Calculated properties

| formula | symmetry | case | theory | result |
|---|---|---|---|---|
| SrS3 | P-421m | interstitial H | r2SCAN with HSE06 band edges | transition level above valence band (+1/0) 1.12 eV; transition level below conduction band (+1/0) 1.47 eV; transition level above valence band (0/-1) 1.18 eV; transition level below conduction band (0/-1) 1.41 eV |
| sulvanite-type copper vanadium telluride(111) surface | - | terminated by 3 Cu, with 4 Te beneath, from the bulk band edges | r2SCAN+rVV10 | ionization energy 5.5 eV |
| ordered SrTe0.75Se0.25(10-1) surface | P2/c | Sr4Te3Se-terminated, with Sr4Te3Se beneath | r2SCAN+rVV10 | surface energy 0.4 J/m2 |
| BaGe5(011) surface | Imma | Ge-terminated, with Ge and Ge beneath | DFT-r2SCAN | tensile surface stress averaged over directions 0.5 N/m |